## BaRhBiO6 (11-20) [P312, #149], 8.1 Å film
LDA results
remark: doubtful: the gap is so narrow that the bands may be crossed or inverted
computed band gap: 0.05 eV

## Pt7Cu [Fm-3m, #225], silver-for-copper substitution, 1 in 4
r2SCAN results
remark: doubtful: it includes the strain energy of another functional's geometry
substitution energy: 0.47 eV

## Pb3SnSe2Te2 [P1, #1]
PBEsol results
lattice constant a: 4.404 Å
lattice constant b: 7.616 Å
lattice constant c: 7.659 Å

## LiLuNiGe (110) [F-43m, #216], 4.3 Å film
HSE06 results
computed band gap: 0.00 eV